Simulation summary

Y$_5$Sn$_3$ (I4/mcm)
functional: r2SCAN
states at the Fermi level per eV per atom of its element (Y 4d): 0.72
states at the Fermi level per eV per atom of its element (Sn 5s): 0.007
states at the Fermi level per eV per atom of its element (Sn 5p): 0.083

SrGa (Cmcm)
functional: r2SCAN
electrons per atom (filled shells, Ga 4s): 1.4
band centre from the Fermi level (filled shells, Ga 4s): -5.84 eV
electrons per atom (filled shells, Ga 4p): 2.9
band centre from the Fermi level (filled shells, Ga 4p): -1.43 eV